Calculated properties

Within HSE06//r2SCAN+rVV10, the reaction HBr(g) → HBr(surface, split or whole) on initially clean m-HfO2(001) with 11.4 HBr/nm² adsorbed (rearranged structure) (1.05 nm² cell) (remark: not checked against measurements; a rebuilt layer, which a real surface needn't reach) is found to have an average ΔE of reaction over the coverage range from zero to the present coverage of -0.97 eV and an avg. reaction energy, initial coverage 8.5 nm⁻², final coverage as stated of -0.53 eV.
The reaction H(g) → H(surface) on initially bare Si(100), with buckled dimers (p(2×2)), after adsorbing 1.7 H per nm² (1.18 nm² cell) was studied in rev-vdW-DF2//r2SCAN+rVV10 (remark: r2SCAN+rVV10 missed its lab check on metals), where its average ΔE of reaction over the coverage range from zero to the present coverage equals -3.34 eV.
The reaction 1/2 H2(g) → H(surface) on initially clean Al(110) after adsorption of 8.9 H atoms per nm² (0.90 nm² cell) was studied in rev-vdW-DF2//r2SCAN+rVV10 (remark: r2SCAN+rVV10 missed its lab check; a rebuilt layer, which a real surface needn't reach), where its average ΔE of reaction over the coverage range from zero to the present coverage equals 0.01 eV and its avg. reaction energy, initial coverage 6.7 nm⁻², final coverage as stated equals 0.05 eV.
Within RPBE//r2SCAN+rVV10, the reaction F(g) → F(surface) on initially bare Cu(111), after adsorbing 13.7 F per nm² (0.66 nm² cell) (remark: r2SCAN+rVV10 missed its lab check; a rebuilt layer, which a real surface needn't reach) is found to have an average ΔE of reaction over the coverage range from zero to the present coverage of -3.26 eV.